With r2SCAN, we obtain for tetragonal La-Y-Au-Li compound La5YAu4Li2 (space group I4mm, No. 107) a heat of formation of -0.56 eV per atom.